First-principles data

| formula | space group | functional | result |
|---|---|---|---|
| FeNi9Ga2 | P4/mmm | DFT (r2SCAN) | mean Bader charge (Fe) 0.53 e; mean Bader charge (Ni) -0.16 e; mean Bader charge (Ga) 0.45 e |
| monoclinic Cu2AlS3 | Cc, #9 | DFT (r2SCAN) | mean Bader charge (Cu) 0.61 e; mean Bader charge (Al) 2.33 e; mean Bader charge (S) -1.18 e |
| orthorhombic RaLaAgTe3 | Cmcm, #63 | r²SCAN+rVV10 | mean Bader charge (Ag) 0.01 e; mean Bader charge (Ra) 1.46 e; mean Bader charge (La) 1.74 e; mean Bader charge (Te) -1.07 e |
| CrSiSe3 | R-3 | r²SCAN+rVV10 | mean Bader charge (Cr) 1.26 e; mean Bader charge (Si) 1.63 e; mean Bader charge (Se) -0.96 e |
| monoclinic ZnH2Se2O8 | P21/c, #14 | DFT (r2SCAN) | mean Bader charge (Zn) 1.49 e; mean Bader charge (H) 0.66 e; mean Bader charge (Se) 2.99 e; mean Bader charge (O) -1.10 e |
| WPdPt2 | P4/mmm | DFT (r2SCAN) | mean Bader charge (W) 1.07 e; mean Bader charge (Pd) 0.00 e; mean Bader charge (Pt) -0.54 e |
| monoclinic AcAsO3 | P21/m, #11 | DFT (r2SCAN) | mean Bader charge (Ac) 2.36 e; mean Bader charge (As) 1.68 e; mean Bader charge (O) -1.35 e |
| MgAl2S4 | R-3m | r²SCAN+rVV10 | mean Bader charge (Mg) 1.70 e; mean Bader charge (Al) 2.33 e; mean Bader charge (S) -1.59 e |
| cubic Hg6TiP4Cl7 | Pa-3, #205 | DFT (r2SCAN) | mean Bader charge (Hg) 0.49 e; mean Bader charge (Ti) 1.88 e; mean Bader charge (P) -0.05 e; mean Bader charge (Cl) -0.66 e |
| rhombohedral BaNi2Zn | R-3m, #166 | DFT (r2SCAN) | mean Bader charge (Ba) 1.13 e; mean Bader charge (Ni) -0.50 e; mean Bader charge (Zn) -0.13 e |
| hexagonal ScCu6Ga4 | P-6m2, #187 | DFT (r2SCAN) | mean Bader charge (Sc) 1.58 e; mean Bader charge (Cu) -0.23 e; mean Bader charge (Ga) -0.05 e |
| monoclinic Tl8Se3Br2 | C2/m, #12 | r²SCAN+rVV10 | mean Bader charge (Tl) 0.49 e; mean Bader charge (Se) -0.88 e; mean Bader charge (Br) -0.62 e |
| CrTeSe | P3m1 | r²SCAN+rVV10 | mean Bader charge (Cr) 1.08 e; mean Bader charge (Te) -0.38 e; mean Bader charge (Se) -0.70 e |
| CsNbS6 | Cc | r²SCAN+rVV10 | mean Bader charge (Cs) 0.84 e; mean Bader charge (Nb) 1.90 e; mean Bader charge (S) -0.46 e |
| Nb3W5 | Im-3m | DFT (r2SCAN) | mean Bader charge (Nb) 0.74 e; mean Bader charge (W) -0.44 e |
| trigonal Ba3CaTc2O9 | P-3m1, #164 | DFT (r2SCAN) | mean Bader charge (Ba) 1.59 e; mean Bader charge (Ca) 1.55 e; mean Bader charge (Tc) 2.30 e; mean Bader charge (O) -1.21 e |
| Mn2IrS4 | P4122 | DFT (r2SCAN) | mean Bader charge (Mn) 1.27 e; mean Bader charge (Ir) 0.64 e; mean Bader charge (S) -0.80 e |
| tetragonal La5Zn4In | P4/mmm, #123 | DFT (r2SCAN) | mean Bader charge (La) 1.12 e; mean Bader charge (Zn) -1.12 e; mean Bader charge (In) -1.14 e |
| cubic Ra2LuPuO6 | Fm-3m, #225 | r²SCAN+U | mean Bader charge (Ra) 1.61 e; mean Bader charge (Lu) 2.18 e; mean Bader charge (Pu) 2.56 e; mean Bader charge (O) -1.33 e |
| monoclinic Ni2RhSb | C2/m, #12 | DFT (r2SCAN) | mean Bader charge (Ni) 0.00 e; mean Bader charge (Rh) -0.44 e; mean Bader charge (Sb) 0.44 e |
| tetragonal Y2TiPd3Ga4 | P-4m2, #115 | DFT (r2SCAN) | mean Bader charge (Y) 1.75 e; mean Bader charge (Ti) 1.23 e; mean Bader charge (Pd) -1.24 e; mean Bader charge (Ga) -0.25 e |
| hexagonal HfCoGa | P-62m, #189 | DFT (r2SCAN) | mean Bader charge (Hf) 1.52 e; mean Bader charge (Co) -1.14 e; mean Bader charge (Ga) -0.38 e |
| Sc6RhSb2 | P-62m | DFT (r2SCAN) | mean Bader charge (Sc) 1.33 e; mean Bader charge (Rh) -3.52 e; mean Bader charge (Sb) -2.23 e |
| orthorhombic CsPd2Bi | Pmmn, #59 | r²SCAN+rVV10 | mean Bader charge (Cs) 0.71 e; mean Bader charge (Pd) -0.40 e; mean Bader charge (Bi) 0.08 e |
| orthorhombic AmIBr | Pnma, #62 | r²SCAN+rVV10 | mean Bader charge (Am) 1.45 e; mean Bader charge (I) -0.70 e; mean Bader charge (Br) -0.75 e |
| monoclinic SbTeAt | C2/m, #12 | r²SCAN+rVV10 | mean Bader charge (Sb) 0.65 e; mean Bader charge (Te) -0.29 e; mean Bader charge (At) -0.36 e |
| triclinic Pd5Pt5Au2 | P-1, #2 | DFT (r2SCAN) | mean Bader charge (Pd) 0.12 e; mean Bader charge (Pt) -0.10 e; mean Bader charge (Au) -0.04 e |
| orthorhombic CaPd5In7 | Imm2, #44 | DFT (r2SCAN) | mean Bader charge (Ca) 1.41 e; mean Bader charge (Pd) -0.65 e; mean Bader charge (In) 0.26 e |
| monoclinic Ga5Al6 | C2/m, #12 | DFT (r2SCAN) | mean Bader charge (Ga) -0.65 e; mean Bader charge (Al) 0.54 e |
| cubic FeCo10B3 | Fm-3m, #225 | DFT (r2SCAN) | mean Bader charge (Fe) 0.52 e; mean Bader charge (Co) 0.10 e; mean Bader charge (B) -0.52 e |
| tetragonal Hf4MoPd | P4/mmm, #123 | DFT (r2SCAN) | mean Bader charge (Hf) 0.69 e; mean Bader charge (Mo) -1.19 e; mean Bader charge (Pd) -1.58 e |
| tetragonal CsTl2Br2Cl | I4/mmm, #139 | r²SCAN+rVV10 | mean Bader charge (Cs) 0.84 e; mean Bader charge (Tl) 0.68 e; mean Bader charge (Br) -0.70 e; mean Bader charge (Cl) -0.81 e |